| crystal | case | theory | remark | result |
|---|---|---|---|---|
| a free-standing (101) film of 6 cation layers cut from rutile (P42/mnm) TiO2 | 2×1 cell, with 2 HCl taken up on each face per 50 Å² cell | r²SCAN on r²SCAN+rVV10 geometries | not checked against measurements | surface energy (mean of both faces, relative to the crystal and free HCl at 0 K) 0.2 J/m2; energy change from the bare film (per HCl taken up, negative if favorable) -1.554 eV |
| an isolated pair of neutral Li and Os atoms | lowest electronic state found, relative to the separate atoms | scalar-relativistic CCSD(T) | not checked against measurements | interaction energy (0.125 Å apart) 9473.8 eV; interaction energy (0.15 Å apart) 6738.8 eV; interaction energy (0.2 Å apart) 3716.1 eV; interaction energy (0.25 Å apart) 2258.3 eV; interaction energy (0.3 Å apart) 1477.1 eV; interaction energy (0.35 Å apart) 1010.4 eV |
| aqueous reaction SiH(OH)₂-NHSiH₃ + HF + H₃O⁺ (Si–N cleavage, silicon nitride cluster model) | 3 further explicit waters, etchant at 1 mol/L, its parts already together, associative path | r²SCAN-D4/SMD//B3LYP-D4 | this method missed its lab check; ωB97M-V's Si-N barriers are far below those from measured etch rates | Gibbs energy barrier at 25 °C (largest rise from the reactants or any minimum reached first) 26.8 kJ/mol; log10 of the Eyring rate per bond in s⁻¹ (25 °C, 1 mol/L of preassociated etchant) 8.1 |
| bare W(110) | C atom (in C6H15NSi; bonded to 2 H and C, and to 2 W of the surface) of reacted SiH3(NiPr2) (split into C6H16NSi (on W) and H (on W)), coverage 0.88 per nm² | PBEsol ΔSCF on r²SCAN+rVV10 geometries | its lab check passed, but had no case like this; other products may be lower | core-level C 1s binding energy (from the Fermi level, calibrated to one measured line) 284.10 eV |
| Zn-doped wurtzite AlN with 12.5% cation substitution and compensating N vacancies on 4.17% of N sites | stress-free, one quasi-random Al42Zn6N46 cell, lowest unconstrained path found for polarization reversal in 48 formula units | HSE06 on r²SCAN+rVV10 geometries | - | theoretical band gap (at the transition state) 2.0 eV |
| reaction [In(H₂O)₆]³⁺ + S₂O₃²⁻ ⇌ [In(S₂O₃)(H₂O)₅]⁺ + H₂O in aqueous solution | ligand, in any protonation state: thiosulfate | r²SCAN-D4/SMD//B3LYP-D4 with 12 explicit outer waters | the same calculation in ωB97M-V/SMD missed its lab check; the method's mean absolute error on like measurements is 1.9 log units; a structure keeps a stray imaginary mode | log10 of the binding constant at 25 °C 5.4 |
| V_O in a-In-Ga-Zn-O (In:Ga:Zn = 3:2:1) | 174-atom sample no. 8 | DD-PBE0 | a learned potential made the glass; not checked against measurements | long-range migration barrier from the deepest site (charge +2) 1.40 eV |
| the gas-phase dissociative ionization e⁻ + HfCl4(py) → HfCl4⁺ + pyridine + 2 e⁻ | py: pyridine | ωB97M-V//ωB97X-D3(BJ) | not checked against measurements | thermochemical threshold energy at 0 K 12.44 eV |